Simulation summary

Task: estimate the SCAN result for strontium chloride (SrCl2) [P63/mmc].
Answer: computed min. direct gap 4.314 eV
Experimentally, SrCl2 (Fm-3m) has a band gap of 7.5 eV.

Task: estimate the PET-OMat-S (machine-learned potential) result for SbGa3N4 [Cm] (remark: without LO-TO splitting).
Answer: top zone-centre optical mode 792 cm-1

Q: What does DFT-r2SCAN give for RhNiSi3Ge [P2/m]?
A: The V/N is 14.5 Å^3/atom.

Task: estimate the DFT-PBEsol result for Fr2HfH6 [P-3m1].
Answer: formation energy per atom -0.07 eV per atom